DFT results

## FePO4·2H2O (P21/c)
r²SCAN+U results
K0: 67 GPa

## elpasolite-type K2NaGaF6
DFT-r2SCAN results
K0: 53 GPa
observed: bulk modulus = 51.3 GPa

## C23H34O3 (P1)
r²SCAN+rVV10 results
K0: 14 GPa

## NdZn11 (I4_1/amd)
DFT-r2SCAN results
K0: 95 GPa